Task: estimate the r2SCAN result for anti-ThCr2Si2-type Dy$_{2}$BiO$_{2}$.
Answer: volume 20.0 Å³ per atom

Q: What does r2SCAN+rVV10 give for monoclinic C$_{4}$H$_{11}$GaN$_{2}$S$_{2}$ (P2$_{1}$/c)?
A: The bulk over shear modulus is 2.47, the longitudinal sound speed is 4.09 km/s, the transverse sound speed is 2.10 km/s, the mean sound speed is 2.35 km/s, the Debye temperature is 328 K and the minimum lattice thermal conductivity is 1.0 W/(m K).